Simulation summary

crystal; system; method; remark; ¹¹⁵In quadrupole coupling C_Q (eQV_zz/h) [MHz]
amorphous InGaZnO4; "In atom (bonded to 5 O; 3.01 Å from the defect) at an O vacancy (charge 0; the missing O was bonded to 1 In and 2 Ga; nearest metals Ga at 1.9 Å, In at 2.2 Å, Ga at 3.0 Å, In at 3.0 Å and Zn at 3.5 Å)"; HSE06 on r²SCAN geometries; "such values missed their lab check, which had only other elements; a learned potential made the glass; includes a lasting rearrangement of the glass"; -87